DFT results

HSE run on PtNiAgAl3 (space group P4mm) finished: E_form = -0.62 eV atom⁻¹
r²SCAN run on Y2PdAg (space group P4/mmm) finished: E_form = -0.63 eV atom⁻¹